First-principles data

When GaZnMn₂Ge₂ in Cmcm is calculated with AM05, the total magnetic moment per atom is 0.66 Bohr magnetons per atom.

When Fr2RhF5 in P4/mmm is calculated with r2SCAN+D3(BJ), the total magnetic moment per atom is 0.00 Bohr magnetons per atom.